DFT results

GLLB-SC run on K3Cu3As2 (space group R-3m), +3% biaxial strain in the (0001) plane, other dimensions held (remark: doubtful) finished: electron effective mass m* = 0.52 m_e